Simulation summary

SrPt3Ga2 (P6/mmm) was studied in HSE06, where its min. optical phonon freq. at Γ (imag. as negative) equals 48.48 cm^-1.
Within MACE-MPA-0 (machine-learned potential), TaVCN (Imm2) is found to have a min. optical phonon freq. at Γ (imag. as negative) of 126.1 cm^-1.
Within rVV10, Sn2S3Se (P-3m1) is found to have a min. optical phonon freq. at Γ (imag. as negative) of 61.81 cm^-1.
Within r²SCAN, rhodium nickel antimonide (Rh₂NiSb) (I4/mmm) is found to have a min. optical phonon freq. at Γ (imag. as negative) of -148.1 cm^-1.
Within HSE06, intermetallic WRu (Pmma) is found to have a min. optical phonon freq. at Γ (imag. as negative) of -59.63 cm^-1.
1T-HfTe2 (P-3m1) was studied in HSE06+D3(BJ), where its min. optical phonon freq. at Γ (imag. as negative) equals 102.9 cm^-1.
Cd₃Mg₂SeTe₄ (R3m) was studied in r²SCAN, where its min. optical phonon freq. at Γ (imag. as negative) equals 21.42 cm^-1, its mean κ_lat (T = 300 K) equals 4.855 W/m-K, its κ_ph(300 K) perpendicular to the c axis equals 5.277 W/m-K and its directionally averaged lattice thermal conductivity at room temperature without isotope scattering equals 4.974 W/m-K.
scandium aluminum silicide (Sc₃AlSi₂) (Immm) was studied in r²SCAN, where its min. optical phonon freq. at Γ (imag. as negative) equals 155.7 cm^-1.